Computed values

r2SCAN run on H added to a threefold-coordinated C atom (bonded to three Si) near the interface of SiO2 with the polar surfaces of 4H-SiC (model 4), 0.9 Å inside 4H-SiC from interface 2, SiO2/4H-SiC on the (000-1) C face (remark: one site in one model; a lower structure may be missing; the same calculation in HSE06 missed its lab check) finished: passivation energy E_pass vs. H2 molecules at E_F = E_v + E_g/2 of 4H-SiC (exothermic if negative) = -1.99 eV
LAK with a full core hole on r2SCAN geometries run on amorphous ternary oxide containing gallium and zinc in a mole ratio of 1 to 1, O atom (neighbours Ga at 1.82 Å (which has 4 O), Zn at 1.89 Å (3 O), Ga at 1.89 Å (4 O); 2.89 Å from the defect) at an O vacancy (charge +2; the missing O was bonded to 2 Ga and 2 Zn; nearest metals Ga at 1.9 Å, Zn at 2.2 Å, Zn at 2.3 Å, Ga at 3.3 Å and Zn at 3.6 Å), broadening = 1 eV, energy calibrated to expt. ZnO peak (remark: not checked against measurements; a learned potential made the glass; includes a lasting rearrangement of the glass) finished: σ_peak (O K-edge absorption, 1st of 3 peaks) = 0.73 Mb, O K-edge XAS peak cross-section (peak 2 of 3) = 0.97 Mb, O K-edge XAS peak height (absolute cross section, 3rd of 3 peaks) = 1.02 Mb
HSE06 run on HfZrO4 in Pc, tantalum on the hafnium site, polar orthorhombic phase, Hf and Zr in alternate (001) planes, charge -2, spin 1/2, about C1 symmetry, nucleus: O with 1 Ta at 2.06 Å, 1 Hf at 2.13 Å and 1 Zr at 2.15 Å, 2.06 Å from the atom with the most spin (remark: this charge is never the stable one) finished: ¹⁷O isotropic hyperfine coupling constant = 0.19 MHz, ¹⁷O anisotropic hfi parameter (A∥ − a)/2 = -3.77 MHz, ¹⁷O quadrupolar coupling constant C_Q = 2.30 MHz, asymmetry parameter of the electric-field-gradient (EFG) tensor = 0.42, net unpaired spin inside the atomic Voronoi polyhedron = 0.040 electrons, p-projected spin magnetization within the atom's PAW sphere = 0.009 electrons
PBE0-D3(BJ)/SMD//B3LYP-D4 with no outer waters run on reaction [NbO(C2O4)(OH)(H2O)2] + C2H2O4 ⇌ [NbO(C2HO4)(C2O4)(H2O)2] + H2O in aqueous solution, ligand, in any protonation state: oxalate (remark: not checked against measurements, and ωB97M-V/SMD's mean absolute error on binding constants is 9.3 log units) finished: logarithm of the equilibrium constant (log_10 K) at 25 °C = -0.3
optB88-vdW on rev-vdW-DF2 geometries run on bare tetragonal SrTiO3(001), TiO2-ended, ordered monolayer of the carboxylic acid C11H5F17O2 (R-COOH → RCOO* + H*, R = 1H,1H,2H,2H-perfluorodecyl, H* on a surface anion), 3.3 molecules/nm², 1 per cell (remark: not checked against measurements) finished: monolayer formation energy per molecule from the uncoated substrate and the vapor (negative values favorable) = -3.33 eV
LAK on r2SCAN geometries run on amorphous mixed oxide of indium, gallium and zinc in the atomic proportions 1:2:1, Ga atom (bonded to 4 O; 3.93 Å from the defect) at interstitial H (charge -1; as a hydroxyl; nearest metals Zn at 2.5 Å, Ga at 2.5 Å, Ga at 2.6 Å, Zn at 2.9 Å and Ga at 3.1 Å) (remark: such values missed their lab check; a learned potential made the glass; it may ionize in a larger cell; metals trap two of the electrons, and in HSE06 such forms are almost never as stable as charge +1; includes a lasting rearrangement of the glass) finished: ⁷¹Ga quadrupole coupling constant (C_Q) = 18.4 MHz
r2SCAN run on adsorbate-free Al(100), recoil ejection of Al from the surface, 0 K, 1.27 nm² cell, Al kicked outward along the normal, 12 Al-Al bonds to the surface, 2.03 Å below the topmost atom (remark: this method missed its lab check on differences between elements' cohesive energies; not converged with the k-mesh) finished: unrelaxed removal energy of neutral Al (all atoms fixed) = 4.86 eV
r2SCAN run on 4H-SiC in P63mc, Sc on Si's site next to a vacancy of C, 4H polytype, charge +1, on the C site with 4 Si at 1.88 to 1.90 Å and the Si site with 4 C at 1.88 to 1.89 Å (remark: the vacancy's electrons may be shared out unevenly) finished: mean Bader charge per atom for 3 Si atoms lying 2.4 Å from the defect center = 2.13 e, mean Bader charge per atom for 3 C atoms lying 2.6 Å from the defect center = -2.60 e, atoms-in-molecules (AIM) charge of one carbon atom 2.8 Å from the defect's center = -2.67 e, atoms-in-molecules (AIM) charge of one carbon atom 3.1 Å from the defect's center = -2.69 e, mean Bader charge per atom for 3 C atoms lying 3.2 Å from the defect center = -2.69 e, mean Bader charge per atom for 2 Si atoms lying 3.3 Å from the defect center = 2.74 e